DFT results

the reaction SiH2Cl2* → SiHCl2* + H* on Si-terminated IrSi(011) (axes b < a < c) | rev-vdW-DF2 | Si-H distance in the transition state (breaking bond): 1.57 Å | magnitude of the transition state's imaginary frequency (rigid slab): 91 cm-1 | net Bader charge on the adsorbate in the transition state: -0.01 e | zero-point correction to the forward barrier: -0.02 eV
the reaction SiHOC(CH3)(CHC(CH3)(O))* → SiOC(CH3)(CHC(CH3)(O))* + H* on Si-terminated NiSi2(111) | rev-vdW-DF2 | Si-H distance in the transition state (breaking bond): 2.07 Å | magnitude of the transition state's imaginary frequency (rigid slab): 326 cm-1 | net Bader charge on the adsorbate in the transition state: -1.63 e | zero-point correction to the forward barrier: -0.09 eV
loss of one H atom from adsorbed SiHN(CH3)2 to the Ni/Si-terminated NiSi(111) surface, leaving SiN(CH3)2* and H* | rev-vdW-DF2 | Si-H distance in the transition state (breaking bond): 2.09 Å | magnitude of the transition state's imaginary frequency (rigid slab): 292 cm-1 | net Bader charge on the adsorbate in the transition state: -0.36 e | zero-point correction to the forward barrier: -0.08 eV
the reaction Si3H8* + Br* → SiH3SiH2SiH2* + HBr* on Si-terminated C49-TiSi2(021) (axes a < c < b) | rev-vdW-DF2 | Si-H distance in the transition state (breaking bond): 2.15 Å | H-Br distance in the transition state (forming bond): 1.75 Å | magnitude of the transition state's imaginary frequency (rigid slab): 566 cm-1 | net Bader charge on the adsorbate in the transition state: -0.42 e | zero-point correction to the forward barrier: -0.08 eV
surface reaction SiH2Br_ads → SiHBr_ads + H_ads on single-crystal Mo(110) | rev-vdW-DF2 | Si-H distance in the transition state (breaking bond): 1.85 Å | magnitude of the transition state's imaginary frequency (rigid slab): 393 cm-1 | net Bader charge on the adsorbate in the transition state: -0.63 e | zero-point correction to the forward barrier: -0.08 eV
SiH2Cl* ⟶ SiHCl* + H* at the Si-terminated (011) facet of PtSi (lattice constants b < a < c) | rev-vdW-DF2 | Si-H distance in the transition state (breaking bond): 2.02 Å | magnitude of the transition state's imaginary frequency (rigid slab): 29 cm-1 | net Bader charge on the adsorbate in the transition state: -0.10 e | zero-point correction to the forward barrier: -0.05 eV
H transfer to the surface (SiH3Cl* → SiH2Cl* + H*) on the Si-terminated (112) slab of tetragonal MoSi2 with a preadsorbed O layer of 12.1 atoms nm⁻², slab cell with a surface area of 1.24 nm² | rev-vdW-DF2 (remark: the layer has a lower arrangement that the search missed; the surface itself rearranges; may include a further rebuilding of the surface) | Si-H distance in the transition state (breaking bond): 1.79 Å | magnitude of the transition state's imaginary frequency (rigid slab): 487 cm-1 | net Bader charge on the adsorbate in the transition state: -0.28 e | zero-point correction to the forward barrier: -0.09 eV
decomposition of surface-bound SiH4 to surface-bound SiH3 and H on Rh(111) with 9.9 coadsorbed Si atoms per nm², slab cell with a surface area of 1.01 nm² | rev-vdW-DF2 | Si-H distance in the transition state (breaking bond): 1.67 Å | magnitude of the transition state's imaginary frequency (rigid slab): 305 cm-1 | net Bader charge on the adsorbate in the transition state: -0.12 e | zero-point correction to the forward barrier: -0.08 eV
dissociation of adsorbed SiHCH3 into SiCH3* and H* on Si-terminated CoSi2(111) | rev-vdW-DF2 (remark: the barrier may be too low, as DFT didn't follow the whole path) | Si-H distance in the transition state (breaking bond): 2.43 Å | magnitude of the transition state's imaginary frequency (rigid slab): 91 cm-1 | net Bader charge on the adsorbate in the transition state: -0.22 e | zero-point correction to the forward barrier: -0.05 eV
the reaction SiH2* → SiH* + H* on Si-terminated TaSi2(10-12) | rev-vdW-DF2 | Si-H distance in the transition state (breaking bond): 2.00 Å | magnitude of the transition state's imaginary frequency (rigid slab): 387 cm-1 | net Bader charge on the adsorbate in the transition state: -0.43 e | zero-point correction to the forward barrier: -0.05 eV
the reaction Si3H8* + Br* → SiH3SiH2SiH2* + HBr* on Si-terminated TiSi(210) (axes b < c < a) | rev-vdW-DF2 (remark: a lower path, on which other bonds change too, may exist) | Si-H distance in the transition state (breaking bond): 2.25 Å | H-Br distance in the transition state (forming bond): 1.49 Å | magnitude of the transition state's imaginary frequency (rigid slab): 488 cm-1 | net Bader charge on the adsorbate in the transition state: -1.23 e | zero-point correction to the forward barrier: -0.11 eV